We ran LDA on r2SCAN+rVV10 geometries on a wurtzite AlN (0001) slab model (space group P63mc, 4 cation layers, no substrate) (2×2 cell, with 1 × (N³⁻ added on the positive face and N³⁻ taken off on the negative face) per 33 Å² cell) (remark: not checked against measurements; unsure, as the film's gap is nearly or fully closed in r2SCAN+rVV10; rough, as the bare film leaves this phase) and found that its energy change ΔE on adding charges to the faces of the bare film, per pair (negative if exothermic) is 4.688 eV. We ran DD-PBE0 on diffusion of the Al interstitial or interstitialcy along the Σ5 (001) twist grain boundary in diamond-cubic Si (charge state +1) (remark: not checked against measurements; no finite-size charge correction) and found that its [310] migration barrier is 1.47 eV and its [-130] migration barrier is 1.56 eV. We ran ωB97X-D3(BJ) on gaseous Nb(NtBu)⁻ (triplet, anion of: (tert-butylimido)niobium) and found that its net Hirshfeld charge on the Nb atom is -0.45 e, its net Hirshfeld charge on the t-butylimido ligand is -0.55 e, its net Hirshfeld spin population at the Nb site is 2.03 and its NtBu spin population (Hirshfeld) is -0.03. We ran transition-state theory on r2SCAN+rVV10 on the reaction Hf(NMe2)4 → C8H23HfN4* + H* (by C-H scission; Hf(NMe2)4 = tetrakis(dimethylamido)hafnium) at a full inhibitor layer of HCOOH (bound by HCOOH → CHO2* + ½ H2; 6.7 per nm²), less one molecule per cell, on pristine Cu(111) (cell footprint 1.48 nm², gas pressure set to 10 Pa) (remark: not checked against measurements; an unconfirmed saddle; assumes that the H is carried off; the inhibitors move aside, over an unknown barrier; with estimated vibrations) and found that its log10 of the site-normalised net rate (s⁻¹) at 150 °C, parallel reactions not considered is 4.1, its log10 of the site-normalised net rate (s⁻¹) at 250 °C, parallel reactions not considered is 4.1 and its log10 of the site-normalised net rate (s⁻¹) at 350 °C, parallel reactions not considered is 3.7. We ran transition-state theory with Eckart tunneling on r2SCAN-D4//ωB97X-D3(BJ) (ωB97X-V for some structures) on the gas-phase silylation MoCl5 + SiH4 → Mo(SiH3)Cl4 + HCl (remark: not checked against measurements) and found that its log₁₀ of the rate coefficient in cm³ molecule⁻¹ s⁻¹ at 100 °C in the high-pressure limit is -24.5, its log₁₀ of the rate coefficient in cm³ molecule⁻¹ s⁻¹ at 200 °C in the high-pressure limit is -22.1, its log₁₀ of the rate coefficient in cm³ molecule⁻¹ s⁻¹ at 300 °C in the high-pressure limit is -20.5 and its log₁₀ of the rate coefficient in cm³ molecule⁻¹ s⁻¹ at 400 °C in the high-pressure limit is -19.3. We ran RPBE//rev-vdW-DF2 on the loss of one H atom from adsorbed N(CH₃)₂ to the N/Ti-terminated TiN(100) surface, leaving CH₃NCH₂* and H* (remark: not checked against measurements) and found that its reaction energy E_rxn, non-interacting separate adsorbates is 1.11 eV. When an In atom (bonded to 7 O; to 6 O without the defect; 3.98 Å from the defect) at an O vacancy (charge 0; the missing O was bonded to 2 In and 1 Ga; nearest metals In at 1.5 Å, In at 1.8 Å, Ga at 1.9 Å, Ga at 3.5 Å and In at 3.6 Å) in amorphous indium gallium oxide with an atomic In:Ga ratio of 2:1 is calculated with DFT-r2SCAN (remark: such values missed their lab check, which had only other elements; a learned potential made the glass), the ¹¹⁵In NMR quadrupolar coupling parameter C_Q is -251 MHz and the EFG tensor asymmetry is 0.66. When CoSi2 (Fm-3m) (fluorite-type structure, in tension along [110], other stresses relaxed) is calculated with RPBE, the σ_true (tension, ε = 13.8%) is 23.1 GPa. When an O atom (bonded to 1 In and 2 Ga; 3.98 Å from the defect) at an O vacancy (charge 0; the missing O was bonded to 1 In and 3 Ga; nearest metals Ga at 1.3 Å, In at 2.2 Å, Ga at 2.4 Å, Ga at 3.0 Å and In at 3.5 Å) in amorphous indium gallium oxide with an atomic In:Ga ratio of 1:5 is calculated with LAK on r2SCAN geometries (remark: such values missed their lab check; a learned potential made the glass), the ¹⁷O NMR quadrupolar coupling parameter C_Q is 5.10 MHz. We ran PBEsol on r2SCAN geometries on an extra Sn atom in organosilicate glass (SiCOH) with CH₂ as a quarter of its bridges (for q = 0, averaged over cells with only the lowest-energy site of each counted) (remark: not checked against measurements; the glass is a bond-switching model) and found that its solution energy referenced to bulk Sn is 2.10 eV and its E_sol (ref. free Sn atom) is -1.47 eV. We ran PBE0-D3(BJ)//ωB97X-D3(BJ) on the gas-phase oxidative addition of NH₃ to RhCl(CO) to form RhH(NH₂)Cl(CO) (remark: the same calculation in ωB97M-V missed its lab check on activation energies) and found that its enthalpic barrier at 298 K from infinitely separated reactants along the triplet reaction path is 109.6 kJ/mol. We ran DFT-r2SCAN on an O atom (bonded to 2 Ga and 1 Zn at 1.81 to 2.04 Å) in a-InGaZnO (In:Ga:Zn = 1:3:2) (sample 5, generated by quenching, no defect introduced) (remark: such values missed their lab check; a learned potential made the glass) and found that its ¹⁷O NMR quadrupolar coupling parameter C_Q is -4.87 MHz and its EFG tensor asymmetry is 0.69. We ran r2SCAN+rVV10 on Na adatom on free-standing 1H-WS₂ monolayer with a WS_3 vacancy cut from the upper face, one W removed with three of its S neighbours (binding site reached from above the sheet) and found that its Na Bader charge is 0.89 e, its Hirshfeld atomic spin moment, Na is 0.01 Bohr magnetons, its total magnetic moment is 1 Bohr magnetons, its minimum Na–S separation is 2.94 Å and its minimum Na–W separation is 3.27 Å. When the splitting of a free ScBr₃ molecule into neutral ScBr₂ and Br fragments is calculated with CCSD(T)//ωB97X-D3(BJ) (remark: not checked against measurements), the bond strength (BDE, 0 K) is 4.68 eV. When 1L-Ga₂S₃ (α-In₂Se₃ type) (at -4% biaxial strain, uniform polarization reversal at fixed lattice, starting with the fourfold metal below and sixfold above, s is the path length over all atoms) is calculated with r2SCAN+rVV10 (remark: not checked against measurements), the energy relative to the start at s = 2.17 Å is 111.3 meV per 5-atom cell. We ran ωB97M-V//ωB97X-D3(BJ) on the gas-phase dissociative electron attachment e⁻ + Si(OMe)2(OtBu) → Si(OMe)(OtBu) + OCH3⁻ (remark: not checked against measurements) and found that its 0 K thermochemical limit for the reaction is 1.18 eV.